{"compound": "Ge1 In1 Te1", "space_group": "R3̄m", "system": "temperature: 300", "method": "Boltzmann equation in PET-MAD, on a structure that the potential relaxed and DFT didn't", "average phonon broadening relative to mode frequency at 300 K from the BTE with a machine-learning force field [%]": 0.60, "coherence (tunnelling) conductivity normalised to total κ_L at 300 K (BTE, MLIP force constants) [%]": 0.00, "relative weight of the four-phonon channel in the scattering of phonons that carry heat, from MLIP-based Boltzmann transport at 300 K [%]": 19.0, "κ-weighted median phonon MFP (MLIP, BTE, 300 K) [nm]": 80.2}
{"compound": "ordered K₁.₈Na₀.₂NiO₂", "space_group": "I4", "system": "temperature: 300", "method": "Boltzmann equation in PET-OMat, on a structure that the potential relaxed and DFT didn't", "average phonon broadening relative to mode frequency at 300 K from the BTE with a machine-learning force field [%]": 15.54}
{"compound": "CsAlSn4Ge", "space_group": "I-4m2", "system": "temperature: 300", "method": "Boltzmann equation in PET-MAD, on a structure that the potential relaxed and DFT didn't", "average phonon broadening relative to mode frequency at 300 K from the BTE with a machine-learning force field [%]": 1.79, "coherence (tunnelling) conductivity normalised to total κ_L at 300 K (BTE, MLIP force constants) [%]": 2.34, "relative weight of the four-phonon channel in the scattering of phonons that carry heat, from MLIP-based Boltzmann transport at 300 K [%]": 28.7, "κ-weighted median phonon MFP (MLIP, BTE, 300 K) [nm]": 44.0}
{"compound": "Al1 K4 Li1 O4", "space_group": "I222", "system": "temperature: 300", "method": "Boltzmann equation in PET-MAD, on a structure that the potential relaxed and DFT didn't", "average phonon broadening relative to mode frequency at 300 K from the BTE with a machine-learning force field [%]": 8.60}
{"compound": "Ba1 Cr2 O6 V1", "space_group": "Cmcm", "system": "temperature: 300", "method": "Boltzmann equation in PET-OMat, on a structure that the potential relaxed and DFT didn't", "average phonon broadening relative to mode frequency at 300 K from the BTE with a machine-learning force field [%]": 1.47, "coherence (tunnelling) conductivity normalised to total κ_L at 300 K (BTE, MLIP force constants) [%]": 6.72, "relative weight of the four-phonon channel in the scattering of phonons that carry heat, from MLIP-based Boltzmann transport at 300 K [%]": 4.3, "κ-weighted median phonon MFP (MLIP, BTE, 300 K) [nm]": 12.8}
{"compound": "H1 K3 Te1", "space_group": "Pm3̄m", "system": "temperature: 300", "method": "Boltzmann equation in PET-MAD, on a structure that the potential relaxed and DFT didn't", "average phonon broadening relative to mode frequency at 300 K from the BTE with a machine-learning force field [%]": 9.40}
{"compound": "ordered Mg₀.₂₅Hg₀.₇₅Se", "space_group": "P4̄3m", "system": "temperature: 300", "method": "Boltzmann equation in PET-MAD, on a structure that the potential relaxed and DFT didn't", "average phonon broadening relative to mode frequency at 300 K from the BTE with a machine-learning force field [%]": 11.70}
{"compound": "As1 Br1 Zn2", "space_group": "I4̄2d", "system": "temperature: 300", "method": "Boltzmann equation in PET-MAD, on a structure that the potential relaxed and DFT didn't", "average phonon broadening relative to mode frequency at 300 K from the BTE with a machine-learning force field [%]": 23.88}
{"compound": "Ba3 S6 Se2 V2", "space_group": "I4̄3d", "system": "temperature: 300", "method": "Boltzmann equation in PET-MAD, on a structure that the potential relaxed and DFT didn't", "average phonon broadening relative to mode frequency at 300 K from the BTE with a machine-learning force field [%]": 16.59}
{"compound": "As1 P1 Zn3", "space_group": "I4₁/acd", "system": "temperature: 300", "method": "Boltzmann equation in PET-MAD, on a structure that the potential relaxed and DFT didn't", "average phonon broadening relative to mode frequency at 300 K from the BTE with a machine-learning force field [%]": 15.85}
{"compound": "Al2 Mg1 Mn1 O6", "space_group": "R3", "system": "temperature: 300", "method": "Boltzmann equation in PET-OMat, on a structure that the potential relaxed and DFT didn't", "average phonon broadening relative to mode frequency at 300 K from the BTE with a machine-learning force field [%]": 0.91, "coherence (tunnelling) conductivity normalised to total κ_L at 300 K (BTE, MLIP force constants) [%]": 1.99, "relative weight of the four-phonon channel in the scattering of phonons that carry heat, from MLIP-based Boltzmann transport at 300 K [%]": 3.0, "κ-weighted median phonon MFP (MLIP, BTE, 300 K) [nm]": 43.9}
{"compound": "Ag1 Cd1 Cs2 Te4 Y1", "space_group": "Pnma", "system": "temperature: 300", "method": "Boltzmann equation in PET-MAD, on a structure that the potential relaxed and DFT didn't", "average phonon broadening relative to mode frequency at 300 K from the BTE with a machine-learning force field [%]": 16.20}